First-principles data

formula & space group & theory & remark & net magnetization [μ_B/atom] \\
\hline
As4Si11 & F-43m & r2SCAN meta-GGA & - & 0.0 \\
Bi2Nb10O7 & I4/mmm & r2SCAN meta-GGA & - & 0.0 \\
Ge3Li2P4S4Zn3 & P-4 & HSE06 hybrid DFT & - & 0.0 \\
thulium(III) telluride (Tm2Te3) & Fddd & r2SCAN+rVV10 & 4f moments left out & 0.0 \\
AsIn4Te3 & Pm-3m & r2SCAN meta-GGA & - & 0.0 \\
TiSe2 & P63/mmc & r2SCAN+D4 & - & 0.0 \\
AlGa3P4 & Pmn2_1 & HSEsol & - & 0.0 \\
In7Ir9S24 & C2/m & r2SCAN+rVV10 & - & 0.0 \\
AsGa2Ir3Li3ScTa2 & Imm2 & HSE06 hybrid DFT & - & 0.0 \\
Zr2BAs & P63/mmc & r2SCAN meta-GGA & - & 0.0 \\
SrZnO2 & Cmcm & r2SCAN meta-GGA & - & 0.0 \\
AlCsTe2 & I4/mcm & r2SCAN+rVV10 & - & 0.0 \\
Li2HgSiTe4 & I-42m & r2SCAN+rVV10 & - & 0.0 \\
Mg2O24V6Zn7 & I-4 & HSE06 hybrid DFT & - & 0.0 \\
I8K6Sr & Fm-3m & r2SCAN meta-GGA & - & 0.0 \\
LaPd3Se4 & Pm-3n & r2SCAN meta-GGA & - & 0.0 \\
monoclinic aluminium niobate & - & HSE06 hybrid DFT & - & 0.0 \\
Hf3RuOs2 & Cmcm & r2SCAN meta-GGA & - & 0.0 \\
wadsleyite (magnesium orthosilicate) & Imma & r2SCAN meta-GGA & - & 0.0 \\
BaBrSi & I-4 & r2SCAN meta-GGA & - & 0.0 \\
Sn2Ge3Te5 & R3m & r2SCAN+rVV10 & - & 0.0 \\
Fe5Sn & P-3m1 & r2SCAN meta-GGA & - & 2.2 \\
Ni2Te3O8 & C2/c & r2SCAN meta-GGA & - & 0.0 \\
AlIrO4Zn & Imma & r2SCAN meta-GGA & - & 0.0 \\
BaCd(O2)2 & P21/c & r2SCANh & - & 0.0 \\
BaK2O4Ti & Pnma & HSE06+D3 & - & 0.0 \\
Bi3CaGe3O24Sb5 & P3 & r2SCAN meta-GGA & - & 0.0 \\
NiSn3 & P63/m & r2SCAN meta-GGA & - & 0.0 \\
Cd2HfO4 & Pnma & r2SCAN meta-GGA & - & 0.0 \\
BF6P & P1 & r2SCAN+rVV10 & - & 0.0 \\
TlCu2VTe4 & Cc & r2SCAN+rVV10 & - & 0.0 \\
NaO8W3 & Amm2 & r2SCAN meta-GGA & - & 0.0 \\